crystal, symmetry, system, functional, remark, result
Sb in place of one Ta atom 1.2 Å below the Si-terminated TaSi2(10-12) surface, -, Sb relaxes off the site, BEEF-vdW on rescaled rev-vdW-DF2 geometries, "the same calculation in rev-vdW-DF2 missed its lab check on pure metals; reference state: metastable, as a structure with a displaced host atom lies lower", E_segr from a like site at 4.2 Å depth to this site (negative if exothermic) -3.54 eV
gaseous MoCl3(OiPr)⁻, -, "quartet, anion of: trichloro(isopropoxo)molybdenum", ωB97X-D3(BJ), -, center-to-ligand d_min(Mo–Cl) 2.327 Å; max. central atom-ligand distance d(Mo-Cl) 2.405 Å; R_Mo–O 1.897 Å; smallest Cl–Mo–Cl bond angle 97 deg; largest Cl–Mo–Cl bond angle 148 deg; smallest Cl–Mo–O valence angle 96 deg
wurtzite-structure ZnO with 4.17% cation-site occupancy by scandium and 2.08% charge-compensating metal-site vacancies, -, "fully relaxed Zn₄₅Sc₂O₄₈ supercell, one special quasi-random structure", DFT-PBEsol, the same calculation in HSE06 missed its lab check, calculated bandgap energy (counting any defect levels) 0.65 eV
CCHCH₂CCCHCHC(ads) → CCH₂CHC(ads) + CCHCHC(ads) on Ir(111), -, -, optB88-vdW//rev-vdW-DF2, the same calculation in rev-vdW-DF2 missed its lab check, forward activation barrier from the adsorbed reactant 1.60 eV
Al(Me-amd)I2* → Al(Me-amd)I* + I* on the Al/Sc-terminated Al₃Sc(111) surface, -, "Me-amd: N,N'-dimethylacetamidinate", harmonic transition-state theory on optB88-vdW//rev-vdW-DF2, the same calculation in rev-vdW-DF2 missed its lab check on barriers, base-10 logarithm of the per-site reverse rate constant in s⁻¹ at 300 °C and unit coverages 9.0; log10 of the reactive uptake coefficient per gas-surface collision at T = 300 °C 0.0
alpha-quartz SiO2, P3221, "interstitial H, in its lowest form at each charge", DD-r2SCAN, not checked against measurements, "relaxation volume of the defect with charge -1, electron chemical potential at the VBM 18.0 Å3; relaxation volume in charge state -1 with the Fermi level at the conduction band minimum -2.7 Å3; strain derivative of the defect formation energy, dE_f/dε, for biaxial tension in the (001) plane, q = -1, E_F at the VBM -70 meV/%; strain sensitivity of the defect formation energy under [100] uniaxial tensile stress, signed minimum over orientations (q = -1, Fermi level at VBM) -64 meV/%; max ∂E_form/∂ε for [100] uniaxial stress, tension positive, maximum taken over orientations, charge state q = -1, ε_F = VBM -9 meV/%"
gaseous RuI, -, name: ruthenium monoiodide, PBE0-D3(BJ)//ωB97X-D3(BJ), "not checked against measurements; probably a little low, as the bonds to iodine come out too short", EA (vertical) 1.42 eV
InGaZnO₄, "P2/m, no. 10", "Li–Si complex (LiZn–SiGa), S = 1/2 center in charge state +1, symmetry close to C1, host with ordered rows of Ga and Zn", PBEsol on HSE06 geometries, -, net unpaired spin on all gallium atoms combined -0.01 electrons; net unpaired spin on all indium atoms combined 0.00 electrons; net unpaired spin on all lithium atoms combined 0.00 electrons; net unpaired spin on all oxygen atoms combined 0.98 electrons; net unpaired spin on all silicon atoms combined 0.00 electrons; net unpaired spin on all zinc atoms combined 0.04 electrons
the gas-phase ligand exchange HfF4 + SiH2Cl2 → HfClF3 + SiH2ClF, -, -, transition-state theory with Eckart tunneling on PW6B95-D3(BJ)//ωB97X-D3(BJ), not checked against measurements, common logarithm of the high-pressure limiting rate coefficient in cm³ molecule⁻¹ s⁻¹ at 100 °C -18.1; common logarithm of the high-pressure limiting rate coefficient in cm³ molecule⁻¹ s⁻¹ at 200 °C -17.3; common logarithm of the high-pressure limiting rate coefficient in cm³ molecule⁻¹ s⁻¹ at 300 °C -16.7; common logarithm of the high-pressure limiting rate coefficient in cm³ molecule⁻¹ s⁻¹ at 400 °C -16.3
INT2 for Ti–O cleavage by HCl in the TiO₂ cluster model Ti(OH)₂F-OTi(OH)₃ in aqueous solution, -, "3 further explicit waters, etchant at 1 mol/L, its parts already together, a path on which the metal first binds the new group; at this point: with the bond whole and a new group other than water on the metal", B3LYP-D4/C-PCM, -, "r(Ti–O_leaving) 2.056 Å; Ti-Cl bond length (entering group) 2.362 Å; ∠(new bond, bond to LG) 154 deg"
one Cu atom on free-standing pristine monolayer 1T-PtSe2, -, where it lands, r2SCAN+rVV10, this method missed its lab check, distance from the sheet's mid-plane 2.50 Å
a single Co adatom on one layer of pseudomorphic Nb on Ta(110), -, -, DFT-PBEsol, the same calculation in r2SCAN+rVV10 missed its lab check on metal adatoms; functionals disagree on its spin; the added element's arrangement is assumed, "adatom adsorption energy, E_ads = E(slab+atom) − E(slab) − E(atom) -5.118 eV"
elementary step HCOOH* → CHOH* + O* over Ru(0001) in the presence of 1.3 adsorbed PhEt molecules per nm², -, "1.59 nm² cell, PhEt: ethylbenzene", harmonic transition-state theory on RPBE//rev-vdW-DF2, -, decadic logarithm of the forward rate coefficient in s⁻¹ at 200 °C 1.7; decadic logarithm of the forward rate coefficient in s⁻¹ at 300 °C 3.5; decadic logarithm of the forward rate coefficient in s⁻¹ at 400 °C 4.8
polar orthorhombic HfO₂ containing Si on 6.25% of cation sites and uncompensated V_O on 3.12% of O sites, -, "σ = 0, Hf₃₀Si₂O₆₂ SQS (one configuration), homogeneous P reversal through Pbcm, O anions traversing the metal planes", DFT-r2SCAN, the same calculation in r2SCAN+rVV10 missed its lab check; real films switch at far lower fields, "theoretical intrinsic coercivity from the steepest slope of the polarization-reversal path, forward 36.7 MV/cm; homogeneous-switching coercive field from the path's steepest slope, backward 24.7 MV/cm"
amorphous 2:2:1 indium-gallium-zinc oxide, -, "Ga atom (bonded to 4 O; 3.45 Å from the defect) at interstitial H (charge -1; as H on metal; nearest metals Zn at 1.6 Å, In at 2.0 Å, In at 3.3 Å, Ga at 3.4 Å and In at 3.6 Å)", LAK on r2SCAN geometries, "such values missed their lab check; a learned potential made the glass; usually not the lowest form at this charge; includes a lasting rearrangement of the glass; the sign means little, as η is near 1", ⁷¹Ga quadrupole coupling C_Q (eQV_zz/h) -17.7 MHz
4H-SiC, -, "O–F complex (O(C)–Fᵢ), global-minimum configuration found for each charge state", DD-r2SCAN, not checked against measurements, "lowest principal elastic dipole moment at charge +1 and E_F = E_v (positive sign: defect expands the lattice) 6.1 eV; elastic dipole tensor, middle principal component, q = +1, E_F at VBM, positive if the defect expands the lattice 9.8 eV; highest elastic dipole principal value for the defect with charge +1, Fermi level at the top of the valence band (expansion positive) 25.4 eV"
gas-phase dissociative ionization e⁻ + Zn(tBu) → Zn + tBu⁺ + 2 e⁻, -, -, ωB97M-V//ωB97X-D3(BJ), "not checked against measurements; unsure, as CCSD(T) disagrees", thermochemical threshold at 0 K 6.82 eV
"Si dangling bond, Si_3 backbonds, near the SiO₂/Si₀.₇₅Ge₀.₂₅(001) interface with Si₀.₇₅Ge₀.₂₅ pseudomorphic to Si", -, "0.8 Å into the Si0.75Ge0.25 from interface 2, total charge 0, reaction: Si• + H2O → Si-OH + H", r2SCAN+rVV10, "one path at one site in one model; the bonds that change differ from those named; the released atom ends up bonded, not free; the reactants have a lower arrangement; not checked against measurements", forward barrier height 0.88 eV; energy of reaction (final minus initial state) -0.05 eV
a 3-layer stack of MoSi2N4 in AbBcBbA BaAcAaB AbBcBbA stacking, -, "sites lettered from the bottom, anions in capitals", DFT (LDA), not checked against measurements, Δz between the facing atomic planes of layers 1 and 2 (bottom layer = 1) 2.856 Å; Δz between the facing atomic planes of layers 2 and 3 (bottom layer = 1) 2.856 Å
"CoCp(CO)2 adsorbed on Si0.5Ge0.5(100)-(2×1), with one H on each dimer atom", -, molecularly adsorbed at 0.82 per nm², HSE06-D3//r2SCAN+rVV10, not checked against measurements; one random arrangement of the alloy, "adsorption energy, defined as E(adsorbate/surface) − E(surface) − E(free adsorbate) -0.52 eV"
alpha-Si3N4, P31c, "interstitial B, with the pure elements as reservoirs", DFT-HSE06, a lower state may be missing; not checked against measurements, defect formation energy of the +3 charge state for E_F at the valence band edge -1.45 eV; defect formation energy of the +2 charge state for E_F at the valence band edge 0.16 eV; defect formation energy of the -1 charge state for E_F at the valence band edge 9.46 eV; defect formation energy of the -3 charge state for E_F at the valence band edge 17.56 eV
aqueous cleavage of the Si-O bond of Si(CH(CH3)2)(OH)2-OSiH3 (a cluster model of a low-k film or a silane's monolayer) by water (helped by H3PO4), -, "1 M etchant, 3 more waters treated explicitly, associative channel", LC-ωPBE-D3(BJ)/SMD//B3LYP-D4, this method missed its lab check, Gibbs free energy barrier at 25 °C (largest rise from the reactants or any preceding minimum) 99.5 kJ mol⁻¹; log10 of the Eyring rate constant per bond (s⁻¹) at 25 °C and 1 M etchant -4.6
substitutional N at the O site in a-InGaZnO with In:Ga:Zn = 2:1:2, -, "O site, original bond lengths Zn–O 1.88 Å, Ga–O 2.07 Å, In–O 2.16 and 2.34 Å", DFT-HSE06, "a learned potential made the glass; not checked against measurements, and a related check on crystals missed; one site in one model", "energy of reaction of ½N₂ with the oxygen vacancy of charge 0 to give a filled site of charge -1 (Fermi level at the bottom of the conduction band, negative if energetically favourable) 0.29 eV; energy of reaction of ½N₂ with the oxygen vacancy of charge +2 to give a filled site of charge -1 (Fermi level at the bottom of the conduction band, negative if energetically favourable) 0.96 eV"
clean monoclinic HfO₂(001) surface, -, "Cl atom (in Cl3Ti; bonded to Ti, and to 2 Hf of the surface) of reacted TiCl4 (split into Cl3Ti (on Hf and O) and Cl (on Hf)), adsorbed at an areal density of 0.95/nm²", HSE06 ΔSCF on r2SCAN+rVV10 geometries, "not checked against measurements; the surface is metastable, as it has a lower form; other products may be lower", ΔE_B(Cl 2p3/2) relative to Ti-bonded Cl in TiCl₄ gas -0.50 eV
monoclinic P21/c ZrO₂ with 18.8% cation-site Sb doping and 4.69% of O sites vacant for charge compensation, -, "fully relaxed Zr₂₆Sb₆O₆₁ supercell, one special quasi-random structure", r2SCAN+rVV10, -, Bader charge of Sb (average) 1.98 e; Bader charge of Zr (average) 2.68 e; Bader charge of O (average) -1.34 e
the aqueous cleavage of the Ge-O bond of Ge(GeH3)3-OGeH3 (a cluster model of germanium's native oxide) by OH⁻, -, "3 further explicit waters, etchant at 1 mol/L, associative path", PBE0-D3(BJ)/SMD//B3LYP-D4, "this method missed its lab check; rough, as its top isn't a saddle", Gibbs free energy barrier at 25 °C (largest rise from the reactants or any preceding minimum) 39.5 kJ mol⁻¹; log10 of the Eyring rate constant per bond (s⁻¹) at 25 °C and 1 M etchant 5.9
one Ne atom on free-standing graphene with a divacancy, -, -, rev-vdW-DF2 on r2SCAN+rVV10 geometries, "r2SCAN+rVV10 missed its lab check on the few such cases measured; partly strain, at r2SCAN+rVV10's lattice constant", energy at the translocation transition state relative to the isolated gas species and membrane 5.84 eV; activation barrier E_a for the physisorbed species to penetrate the sheet 5.88 eV
H-covered Si(001)-2×1, -, "reaction GaCH3(g) + H* → GaH(CH3)* (insertion in a surface bond) at a surface Si atom, 2.36 nm² cell", transition-state theory on r2SCAN+rVV10, not checked against measurements, decadic logarithm of the unimolecular rate constant (s⁻¹) for reaction of the adsorbed complex at 800 °C 8.3; decadic logarithm of the unimolecular rate constant (s⁻¹) for reaction of the adsorbed complex at 1000 °C 8.8
wurtzite GaN with Y on 16.7% of the cation sites, -, "(0001) film at -3% biaxial strain, one quasi-random Ga40Y8N48 cell", DFT-PBEsol, not checked against measurements, cell parameter a 3.189 Å; cell parameter c 5.378 Å
HF attack on SiF₃-CH(SiH₃)₂ (a cluster representing SiC or SiCO) in water leading to Si–C cleavage, -, "1 M etchant, 3 more waters treated explicitly, associative channel", LC-ωPBE-D3(BJ)/SMD//B3LYP-D4, this method missed its lab check, Gibbs free energy barrier at 25 °C (largest rise from the reactants or any preceding minimum) 148.8 kJ mol⁻¹; log10 of the Eyring rate constant per bond (s⁻¹) at 25 °C and 1 M etchant -13.3
Sc-doped wurtzite AlN with Sc on 25% of cation sites, -, "(0001) film, ε_xx = ε_yy = +3%, single SQS cell (Al₃₆Sc₁₂N₄₈)", DFT (LDA), the same calculation in r2SCAN+rVV10 missed its lab check, high-frequency relative permittivity ε_∞ perpendicular to c 5.22; out-of-plane optical dielectric constant (parallel to c) 5.57
pyridine-loss channel leading to InF₃⁻ in gas-phase DEA to InF₃·py, -, py: pyridine, ωB97M-V//ωB97X-D3(BJ), not checked against measurements, thermochemical threshold at 0 K -0.88 eV